r2SCAN run on pristine W(100), one impact of a neutral 8 eV He atom, incident along the normal, on a line that passes 1.86 Å from W at the top and 1.91 Å from W at the top, slab at 0 K, at the moment of the greatest force on the projectile (remark: not checked against measurements; one trajectory, not a mean) finished: relative potential energy (reference: substrate at rest, projectile far from the surface) = 6.58 eV
r2SCAN run on pristine Pt(111), one impact of a neutral 14.3 eV Xe atom, configuration of maximum force on the projectile, approach at 45° from perpendicular, extrapolated incoming path passing two first-layer Pt atoms at 1.31 and 1.61 Å, target temperature 0 K (remark: not checked against measurements; one trajectory, not a mean) finished: relative potential energy (reference: substrate at rest, projectile far from the surface) = 5.57 eV
PBEsol on r2SCAN geometries run on Si(100)-(2×1), with one Cl on each dimer atom, one impact of a neutral 5 eV H atom, incident along the normal, on a line that passes 1.91 Å from Si 1.2 Å below the top and 0.14 Å from Si 2.5 Å below the top, slab at 0 K, at the moment of the greatest force on the projectile (remark: not checked against measurements; one trajectory, not a mean) finished: relative potential energy (reference: substrate at rest, projectile far from the surface) = 4.59 eV